model SiOCH: methylated a-SiO<sub>2</sub>, 2.8 Si-CH<sub>3</sub> nm⁻², 1.4 OH nm⁻², MoO2Br2 adsorbed, 1.45 nm² supercell by rev-vdW-DF2//r2SCAN+rVV10 (remark: not checked against measurements; one patch of a glass that a learned potential made; the slab may have a lower form) → molecular E<sub>ads</sub>, negative for exothermic adsorption -0.62 eV